Simulation summary

GaAlSb2 (R3m) was studied in DFT-PBE, where its lattice constant a equals 4.402 Å and its lattice constant c equals 21.56 Å.
the (100) Mg1 O5 Zn4 surface (I-4, No. 82) (film 10.8 angstroms in thickness) was studied in DFT-r2SCAN, where its ionization energy equals 6.18 eV.
the (101) In1 La2 Ni2 surface (P4/mbm, No. 127) (film 3.5 angstroms in thickness) was studied in DFT-PBE, where its work function equals 2.54 eV.
Mo1 N2 Ti1 (P-3m1, No. 164) was studied in SevenNet-0 (machine-learned potential), where its volume equals 10.0 Å³ per atom.